Calculated properties

Calculations on K2IrBr6 [C2/m] with r2SCAN+rVV10 yield a sizes of spin moments (with spin-orbit coupling, Ir) of 0.08 μB and a net spin moment (with spin-orbit coupling) of 0.15 μB per formula unit. With r2SCAN, we obtain for the 197Au Mössbauer spectrum of CaMgAu4 [P6/mmm] a quadrupole splitting (Au) of 2.18 mm/s, a field gradient Vzz (Au) of 20.6 ×10²¹ V/m² and a field gradient's asymmetry (Au) of 0.00.